Calculated properties

Cd2ZrN2 [P-3m1] | PBEsol | E_f -0.59 eV per atom
Zr2Ti2PbSb [I4mm] | vdW-DF-C09 (remark: doubtful: it includes the strain energy of another functional's geometry) | E_f -0.41 eV per atom